TiZrC2 (titanium zirconium carbide) (space group R-3m) by GGA-PBEsol => density of electronic states g(E) within roughly 0.2 eV on either side of the Fermi level 0.155 states/eV per atom, average band velocity magnitude at EF 5.374 10⁵ m/s, Drude ħω_p (rms average over x, y and z) 3.383 eV, ħω_p,ab 3.294 eV, c-axis Drude plasma frequency 3.555 eV, direction-averaged ρλ 27.46 10⁻¹⁶ Ω m²
NbCo3Si4 (niobium cobalt silicide) (space group R3) by optB88-vdW => density of electronic states g(E) within roughly 0.2 eV on either side of the Fermi level 0.840 states/eV per atom
hcp ruthenium (space group P6_3/mmc), -2% uniaxial strain parallel to [1-100] by LDA (VWN)+SOC => density of electronic states g(E) within roughly 0.2 eV on either side of the Fermi level 0.798 states/eV per atom, average band velocity magnitude at EF 6.555 10⁵ m/s
AgHg2GaO4 (silver mercury gallium oxide) (space group I-42m) by LDA (VWN) => density of electronic states g(E) within roughly 0.2 eV on either side of the Fermi level 0.305 states/eV per atom
Ba-Sr-Ca-Cd compound Ba2SrCaCd (space group P4/mmm) by r2SCAN+SOC => density of electronic states g(E) within roughly 0.2 eV on either side of the Fermi level 1.488 states/eV per atom
lonsdaleite-type tin, (0001) plane strained biaxially by -1% by vdW-DF2 => density of electronic states g(E) within roughly 0.2 eV on either side of the Fermi level 0.116 states/eV per atom, strain energy Es 1.806 meV/atom, average in-plane stress (tensile positive) -0.705 GPa
RhCuAs (rhodium copper arsenide) (space group F-43m) by AM05 => density of electronic states g(E) within roughly 0.2 eV on either side of the Fermi level 0.637 states/eV per atom, average band velocity magnitude at EF 6.088 10⁵ m/s, polycrystalline shear modulus in the Voigt-Reuss-Hill approximation 28.76 GPa, E_VRH 81.52 GPa, C11 184.6 GPa, C12 154.0 GPa
CrB-type yttrium monosilicide (space group Cmcm), +0.8% uniaxial strain parallel to [100] by r2SCAN+D3(BJ)-ATM => density of electronic states g(E) within roughly 0.2 eV on either side of the Fermi level 0.473 states/eV per atom, average band velocity magnitude at EF 4.786 10⁵ m/s, strain energy Es 0.617 meV/atom, uniaxial stress σ (positive in tension) 1.176 GPa
Ca-Cu-Ag compound CaCu2Ag2 (space group I4/mmm) by HSEsol+SOC => density of electronic states g(E) within roughly 0.2 eV on either side of the Fermi level 0.325 states/eV per atom
PdPtNiSi3 (space group R3m) by GGA-PBEsol => density of electronic states g(E) within roughly 0.2 eV on either side of the Fermi level 0.357 states/eV per atom, polycrystalline shear modulus in the Voigt-Reuss-Hill approximation 35.56 GPa, E_VRH 99.11 GPa, C11 192.6 GPa, C12 144.7 GPa, C13 122.8 GPa
SrInAlGe2 (strontium indium aluminum germanide) (space group P3m1) by r2SCAN+SOC => density of electronic states g(E) within roughly 0.2 eV on either side of the Fermi level 0.071 states/eV per atom
ZrV3C4 (zirconium vanadium carbide) (space group Pm-3m), fixed ZrTa3C4 cell by HISS+SOC => density of electronic states g(E) within roughly 0.2 eV on either side of the Fermi level 0.376 states/eV per atom